Calculated properties

| Crystal | Space group | System | Method | Remark | Initial-state contribution to the Hf 4f XPS binding-energy shift from the pristine crystal, averaged over 2 atoms 2.6 Å from the defect centre [eV] | Initial-state Hf 4f core-level binding energy shift relative to the pristine crystal for an atom 3.4 Å from the defect center [eV] | Initial-state Hf 4f core-level binding energy shift relative to the pristine crystal for an atom 4.7 Å from the defect center [eV] |
|---|---|---|---|---|---|---|---|
| monoclinic HfO2 | #14 | calcium substitutional on hafnium paired with a sulfur substitutional on oxygen (CaHf–SO), defect charge 0, O site with CN = 3, host d(O–Hf) = 2.04–2.14 Å | r2SCAN meta-GGA | such values missed their lab check, which had only other elements | 0.01 | 0.01 | -0.25 |